Computed values

When CsPdS (space group C2/m) is calculated with r²SCAN+rVV10, the N(E_F) is 0.22 per eV per atom. When Ag5Te4Y (space group Immm) is calculated with HSE06, the calculated bandgap energy is 0.73 eV. We ran r²SCAN shifted to the HSE06 gap on F6NaTlZn2 (space group P4/mmm) and found that its direct absorption onset at α = 1 μm⁻¹ is 5.56 eV, its calculated absorption onset relative to the band gap is 0.33 eV, its direct absorption onset at α = 10 μm⁻¹ is 5.63 eV, its α at 589 nm (direct transitions only) is 0.00 per μm and its theoretical maximum power conversion efficiency of a 0.5 μm thick solar cell from direct absorption is 0.0 %. When ErO4Sb (space group P21/c) is calculated with r2SCAN, the DOS effective mass m_d* of the conduction band is 0.49 m_e, the effective conduction band density of states (300 K) is 8.6e+18 per cm³, the ΔE to next CB is 1.63 eV, the effective mass (holes) is 5.2 m_e, the m_dh* is 6.8 m_e and the effective density of states in the valence band at 300 K is 4.5e+20 per cm³. We ran r2SCAN on Sc4C2Sb (space group Cmcm) and found that its average volume per atom is 17.2 Å³/atom. We ran r2SCAN on Y4Pt3Ga16 (space group P4/mmm) and found that its N(E_F) is 0.22 per eV per atom. When Ag2Ba2Mg (space group P4/mbm) is calculated with r2SCAN, the position of the reflectivity dip is 400 nm and the R at the reflectance dip is 45 %. We ran r2SCAN on Pd4Cu3Sb2 (space group C2/m) and found that its reflectance at 450 nm is 50 %, its reflectance at 550 nm is 51 %, its reflectance at 633 nm is 53 % and its reflectance at 650 nm is 55 %. When BaCCl2N2Yb (space group Cm) is calculated with r²SCAN shifted to the HSE06 gap + spin-orbit coupling, the n_∞ is 1.90, the electronic part of the relative permittivity (ε_el) is 3.60, the refractive index at a wavelength of 589 nm is 2.04, the long-wavelength refractive-index anisotropy is 0.201, the birefringence Δn at 589 nm is 0.204 and the direct absorption onset at α = 1 μm⁻¹ is 2.44 eV. When Bi2RhS4 (space group C2/m) is calculated with r2SCAN, the E_form is -0.38 eV per atom. We ran r2SCAN on CoPtV6 (space group Pm-3) and found that its vanadium 3d density of states at the Fermi energy per eV per vanadium atom is 0.91, its cobalt 3d density of states at the Fermi energy per eV per cobalt atom is 0.74 and its platinum 5d density of states at the Fermi energy per eV per platinum atom is 0.24. When Ag3FS (space group C2/m) is calculated with r2SCAN, the C11 is 92.3 GPa, the C12 is 43.9 GPa, the C13 is 51.2 GPa, the C22 is 63.8 GPa, the C23 is 22.1 GPa and the C33 is 66.9 GPa.